First-principles data

crystal; space group; case; method; remark; result
Janus SnSSe; #156; sheet, number of layers: 1; PBE0@PBE; doubtful; E_vac − E_VBM 6.84 eV
Li2LuCl5; I4/m; -; DFT-LDA; -; "length of lattice vector a 8.073 Å; unit cell dimension c 5.250 Å; mass per unit volume 3.553 g/cm3; mean nearest-neighbour (NN) spacing 2.359 Å; minimum interatomic distance 2.285 Å"